## Sr4Sn2PO7 (space group Cm), middle pair
SevenNet-0 (machine-learned potential) results
defect–defect interaction energy (negative if attractive): -2.587 eV

## Cu5SbAs2Se8 (space group P1), middle pair
optPBE-vdW results
remark: doubtful: it includes the strain energy of another functional's geometry
defect–defect interaction energy (negative if attractive): -0.574 eV